| compound | symmetry | case | functional | remark | result |
|---|---|---|---|---|---|
| WMoSe2Te2 | P3m1 | at 1.5 GPa | optB88-vdW | - | hole effective mass (harmonic mean over directions) 0.886 mₑ |
| La₂O₆PbZr | P2₁/c, no. 14 | - | r2SCAN meta-GGA | - | hole effective mass (harmonic mean over directions) 1.665 mₑ |
| Ga2SeS | - | sheet, -1% uniaxial strain along a shortest lattice vector | GGA-PBE | doubtful | hole effective mass (harmonic mean over directions) 2.689 mₑ |
| HfGe2Si3N8 | C2 | -3% biaxial strain in the (001) plane | GGA-PBEsol | doubtful | hole effective mass (harmonic mean over directions) 1.380 mₑ |
| AuCsF₂ | R3̄m, no. 166 | - | r²SCAN+D3(BJ) | doubtful | hole effective mass (harmonic mean over directions) 2.335 mₑ |
| Hf₂O₆PbSr | Pmm2, no. 25 | - | GGA-PBE | doubtful | hole effective mass (harmonic mean over directions) 1.768 mₑ |
| LuO₆Y₃ | R3, no. 146 | - | DFT-LDA | doubtful | hole effective mass (harmonic mean over directions) 1.950 mₑ |
| β-N₄Si₃ | - | +2.4% uniaxial strain along [1-100], other dimensions held | GGA-PBEsol | - | hole effective mass (harmonic mean over directions) 1.058 mₑ; longitudinal stress in uniaxial tension (+) or compression (−) 9.641 GPa |
| CaClMgP | R3m, no. 160 | - | PBE+D3(BJ) | - | hole effective mass (harmonic mean over directions) 0.571 mₑ |
| Br₃Cu₂Na | Cmcm, no. 63 | - | r2SCAN meta-GGA | doubtful | hole effective mass (harmonic mean over directions) 2.622 mₑ |
| C₃GeSi₂ | P6₃mc, no. 186 | -2.4% biaxial strain in the (11-20) plane | GLLB-SC | - | hole effective mass (harmonic mean over directions) 0.508 mₑ |
| elpasolite F₆InKRb₂ | - | - | GGA-PBEsol | doubtful | hole effective mass (harmonic mean over directions) 2.151 mₑ |